With AM05, we obtain for Ti6Na2O13 (C2/m, no. 12) a calculated least direct gap of 3.08 eV. Measurements on it find a band gap of 3.5 eV (powder).
With BLYP, we obtain for monoclinic ZrO2 (P21/c) an elastic constant C33 of 271 GPa, an elastic constant C44 of 64.6 GPa and an elastic constant C66 of 106 GPa.
With PBEsol, we obtain for Nb4Sr5O15 (P-3c1, no. 165) an energy of formation of -3.02 eV per atom.
With revPBE, we obtain for beta-MoAg2O4 (remark: of the electrons alone, at long wavelengths) a refractive index of 2.18 and a birefringence of 0.000.